Ir(111), with a quarter layer of O in fcc hollows (2×2), surface Ir atom (bonded to 9 Ir, and to F of the adsorbate; 1.3 Å below the adsorbate-free surface's top heavy atom) beside intact adsorbed CF3, coverage 0.98 per nm² / r²SCAN on r²SCAN+rVV10 geometries (remark: a bond of the surface opens) / initial-state Bader charge of Ir (no core hole) 0.09 e / Bader charge on Ir in the core-hole state, including the charge of the hole -0.07 e